{"formula": "vanadium nitride (100) [Fm-3m] deposited on copper aluminum disulfide (110) [I-42d]", "xc": "r2SCAN+rVV10", "shortest distance across [Å]": 1.91, "interface dipole [eV]": -1.39}